WC-type zirconium monotelluride; r²SCAN; G-modulus: 59 GPa; elastic modulus: 147 GPa
hexagonal Y3Cu2In3 (space group No. 189); r²SCAN+rVV10, from the optical spectrum; intraband plasma frequency: 4.16 eV